DFT results

Task: estimate the PBEsol result for Te substituting for S in Ni2SeS in P3m1 (1 in 9).
Answer: density of electronic states g(E) within roughly 0.4 eV on either side of the Fermi level 0.694 states/eV per atom

Q: What does PBE give for BCo<sub>2</sub> in I4/mcm?
A: The unit cell dimension a is 4.960 angstrom, the lattice parameter c is 4.268 angstrom, the density is 8.142 g/cm³, the avg. NN distance r<sub>NN</sub> is 2.131 angstrom and the min. internuclear distance is 2.131 angstrom.
When it is measured, a = 5.012, c = 4.22 Å (C16 (CuAl2 type)) and the density is 8100 kg/m³.

Q: What does SCAN give for C<sub>2</sub>GaTa in R3m?
A: The calculated direct band gap is 1.853 eV.

Q: What does PBEsol give for a neutral O interstitial in ordered Hf<sub>0.5</sub>Zr<sub>0.5</sub>O<sub>2</sub> in Cmmm (supercell of 24 atoms)?
A: The greatest distance moved by any host atom is 0.711 angstrom.

Q: What does PBE give for neutral W on the Nb site in CN<sub>2</sub>NbW<sub>2</sub> in P-6m2 (supercell of 24 atoms)?
A: The density of electronic states g(E) within roughly 0.4 eV on either side of the Fermi level is 0.324 states/eV per atom.

Task: estimate the revPBE result for a (10-10)-oriented CN<sub>2</sub>Ti<sub>3</sub> surface in P-3m1 (t<sub>film</sub> = 5.2 Å).
Answer: calculated bandgap energy 0.0 eV

Q: What does PBE give for a (001)-oriented MoPt2-type Ni<sub>2</sub>V surface (t<sub>film</sub> = 11.3 Å) (remark: doubtful: it includes the strain energy of another functional's geometry)?
A: The surface energy is 2.6 J m⁻².

Task: estimate the r2SCAN+D3(BJ) result for the (110) surface of SnS2 in I-42d (12.2 Å film).
Answer: IP 6.8 eV
When SnS2 (P-3m1) is measured, the ionisation energy is 6.54 eV.